ωB97X-D3(BJ) predicts that the gas-phase formation of RhBrCl2 and BBr2Cl from RhCl3 and BBr3 via ligand exchange (remark: a ground state's spin is unsure) has a Rh-Br distance (new bond in the first product) of 2.29 Å, a Rh-Br Mayer bond order (new bond in the first product) of 1.13 and a Hirshfeld charge on the Rh in the first product of 0.44 e.